First-principles data

compound, symmetry, case, theory, remark, result
CoCu, C2/m, -, DFT-PBE, -, formation energy from the elements 0.13 eV atom⁻¹
TiTaRuCo, P4mm, -, PET-OMat-S (machine-learned potential), without LO-TO splitting, highest optical phonon frequency at Γ 282 cm-1
SnPtSe₃S, -, free-standing 2D crystal, DFT (LDA), doubtful: it includes the strain energy of another functional's geometry, mixing energy relative to isostructural SnPtSe₄ and SnPtS₄ sheets -1.423 meV atom⁻¹
Pb₄C₃Ge, "P-4m2, tetragonal", "boron substitutional on carbon (site 1 of 2), doped with 8.33% boron", LAK, "doubtful: the average over energy may be far from the value at the Fermi level itself, and can even change the other way", D(E) averaged from about 0.4 eV below to about 0.4 eV above E_F 0.154 states/eV per atom
BaPbSn2O6, Pmm2, -, LAK, doubtful, direction-averaged hole mass m_h (harmonic mean) 1.296 m_e
TaNbN₂, "P-6m2, hexagonal", "(11-20) facet, d_slab = 8.8 Å", vdW-DF-cx, doubtful: it includes the strain energy of another functional's geometry, E_surf 3.71 J m⁻²
NbAs, "I4₁md, tetragonal", "(100) facet, d_slab = 8.6 Å", DFT-PBE, doubtful: it includes the strain energy of another functional's geometry, E_surf 2.26 J m⁻²
Pt₂CdZn, -, "slab cut parallel to the (110) plane, film thickness ~8 Å", DFT-r2SCAN, -, work function Φ 4.56 eV
SnGeCSi₅, "P1, triclinic", -, GFN1-xTB (tight binding), -, D(E) averaged from about 0.4 eV below to about 0.4 eV above E_F 0.168 states/eV per atom
SnBiSbTe₄, "R3m, rhombohedral", "free-standing 2D crystal, 1 monolayer", DFT (LDA), -, E_vac − E_CBM 4.51 eV
MoSiC₂, "P6₃mc, hexagonal", "(11-20) facet, d_slab = 4.7 Å", DFT-PBE, -, work function Φ 4.67 eV
Li₂GaAlO₄, "C2/m, monoclinic", "zinc substitutional on gallium, sublattice concentration 1/4", DFT-PBEsol, -, ΔE_sub 2.98 eV